crystal  case  method  remark  result
H-covered Si$_{0.75}$Ge$_{0.25}$(001) 2×1 surface, epitaxially strained by −1.0% to match Si  reaction H* + H* → H2(g) (recombinative desorption) at the two atoms of one dimer (Ge-H and Ge-H), 2.36 nm² surface cell  RPBE//r2SCAN+rVV10  r2SCAN+rVV10 missed its lab check on barriers; one random arrangement of the alloy  activation energy barrier (E$_{a}$) 2.05 eV; E$_{a}$,rev (from adsorbed products) 1.06 eV
surface site with coordination number 5 on α-AlF$_{3}$(01$\bar{1}$2)  ligand transfer F* + SiHCl(CH3)2 → Cl* + SiHF(CH3)2, which hands Cl to a top Al atom (originally bonded to 5 F), 1.92 nm² surface cell  RPBE//r2SCAN+rVV10  r2SCAN+rVV10 missed its lab check on barriers  intrinsic barrier from the adsorbed state 0.77 eV; E$_{TS}$ relative to the separated reactants 0.72 eV; reverse activation barrier relative to the adsorbed products 0.43 eV
non-crystalline HfO$_{2}$ with 6.7 surface OH groups per square nanometer  reaction O-H* + Hf(OtBu)4 → O-Hf(OtBu)3* + tBuOH (Hf(OtBu)4 = tetrakis(tert-butoxo)hafnium) at a full inhibitor layer of acetylacetone (enol) (bound by Hacac + OH* → C5H7O2* + H2O; 3.3 per nm²), less one molecule per cell,, 1.19 nm² supercell  r2SCAN+rVV10  not checked against measurements; a surface atom is drawn up, over an unknown barrier; an unconfirmed saddle; crowded by its periodic images; one patch of a glass that a learned potential made  transition-state energy relative to the adsorbed state 2.01 eV
Si$_{32}$P$_{4}$O$_{74}$ model of phosphosilicate glass with one phosphorus atom per eight silicon atoms  reaction P=O + NH3 → P(NH2)-OH of one molecule with one P=O bond, at the bond with the lowest TS energy found  rev-vdW-DF2 on r2SCAN+rVV10 geometries  barely checked against measurements; the glass is a bond-switching model; probably about 0.2 eV too low, to judge by coupled cluster on molecules; includes the molecule's move from another atom, where it may react more easily  barrier height from the molecule's lowest-energy configuration adjacent to the bond 1.51 eV
α-cristobalite SiO$_{2}$(101) at a surface fluorine density of 4.9 nm⁻²  ligand transfer F* + Hhfac → hfac* + HF, which hands hfac to a top Si atom (originally bonded to 3 O and 1 F), 1.63 nm² surface cell  r2SCAN+rVV10  this method missed its lab check on barriers  intrinsic barrier from the adsorbed state 1.27 eV; E$_{TS}$ relative to the separated reactants 0.72 eV; reverse activation barrier relative to the adsorbed products 0.09 eV; E$_{a}$,overall (largest rise from any state to a later one, incl. desorption) 1.39 eV
clean (001) surface of C54-TiSi$_{2}$  reaction EtOH → OEt* + H* (by O-H scission; EtOH = ethanol), 1.57 nm² supercell  rev-vdW-DF2//r2SCAN+rVV10  r2SCAN+rVV10 missed its lab check on barriers; the slab has a lower form  transition-state energy relative to the adsorbed state 0.48 eV; apparent activation energy relative to the separated reactants -0.67 eV
amorphous Si$_{3}$N$_{4}$ surface with 4.3 NH$_{2}$ nm⁻² and 4.3 NH nm⁻²  reaction N-H* + Hf(MeCp)2Me2 → N-Hf(MeCp)2Me* + CH4 (Hf(MeCp)2Me2 = dimethylbis(methylcyclopentadienyl)hafnium) at a full inhibitor layer of acetic acid (bound by AcOH + NH2* → C2H3O2* + NH3; 4.3 per nm²), less one molecule per cell,, 1.16 nm² supercell  ωB97M-V//r2SCAN+rVV10  not checked against measurements; crowded by its periodic images; its edge-sharing tetrahedra may be unusually reactive; one patch of a glass that a learned potential made; the slab has a lower form  transition-state energy relative to the adsorbed state 2.01 eV
Si(100)-(2×1) passivated with one Cl per dimer atom (two per dimer)  etch step Cl(g) → Cl (on its neighbour Si), with the surface's Ge-Si (the named bond) parted (the first reaction of Cl• near the Ge-Si dimer bond of (*Si)2(*SiCl)GeCl; Ge in place of the reacting Si atom), 1.18 nm² surface cell  RPBE//r2SCAN+rVV10  r2SCAN+rVV10 missed its lab check on barriers; another bond may react more easily; its electronic state is in doubt; semilocal DFT tends to lower or remove radicals' barriers; the etchant has already bound at the start; the path was followed in a higher electronic state; the saddle may be that of another motion  E$_{act}$ relative to an intermediate state 0.23 eV